First-principles data

At the r2SCAN+rVV10 level, a short-circuited Pt(111)/wurtzite Al0.67Sc0.33N(0001)/Pt(111) capacitor (8 cation planes thick, ordered alloy with zigzag chains of the rarer cation, fcc Pt strained to fit the film, abrupt single-domain model, polarized from bottom to top, with one added N atom in the layer of cation plane 7 from the bottom, one per 55 Å², neutral cell, planes counted from the interface that the polarization points away from) (remark: not checked against measurements) shows an out-of-plane polar cation-anion offset in cation plane 7 of 0.63 Å and an out-of-plane polar cation-anion offset in cation plane 8 of 0.52 Å.